Formula  Symmetry  Case  Functional  Remark  Result  observed
In2B4N5P  P3m1  -  LDA  doubtful  electronic density of states near the Fermi level (within about 0.4 eV) 0.241 states/eV per atom  -
rhombohedral Bi2Te3  R-3m  +2.4% uniaxial strain along [0001]  rVV10  -  direction-averaged hole mass m_h (harmonic mean) 0.119 m0; strain energy per atom 1.788 meV atom⁻¹; uniaxial stress (tension positive) 0.644 GPa  unstrained Bi2Te3 (R-3m): hole mass 0.21 m_e (300 K)